Computed values

Compound & Case & Theory & Remark & Result \\
\hline
V_O near the interface of orthorhombic HfO$_2$ with its (100) face on amorphous Al$_2$O$_3$ & depth 0.8 Å into o-HfO$_2$ measured from interface 1, 1 Al + 2 Hf coordination & hybrid DFT (HSE06) & one site in one model; this method missed its lab check & vertical transition level ε$_v$(-1 → -2) above the orthorhombic HfO$_2$ valence band maximum 6.31 eV; reorganisation energy released in charge state -2 after vertical charge transition from -1 0.73 eV; vertical transition level ε$_v$(-2 → -1) above the orthorhombic HfO$_2$ valence band maximum 4.76 eV; reorganisation energy released in charge state -1 after vertical charge transition from -2 0.82 eV; mass-weighted displacement ΔQ between charge states -1 and -2 3.2 amu^½ Å \\
hydrogen interstitial near the interface between orthorhombic HfO$_2$(100) and amorphous SiO$_2$ & on the a-SiO$_2$ side, 1.5 Å from interface 2, bonds: 1 O at charge +1, 1 Hf and 1 Si at charge -1 & hybrid DFT (HSE06) & one site in one model; one charge is only metastable; the H stays a proton, with its electrons on the stack's own atoms; this method missed its lab check; includes rebonding & vertical transition level ε$_v$(0 → +1) above the orthorhombic HfO$_2$ valence band maximum 1.71 eV; reorganisation energy released in charge state +1 after vertical charge transition from 0 4.51 eV; mass-weighted displacement ΔQ between charge states +1 and 0 7.3 amu^½ Å \\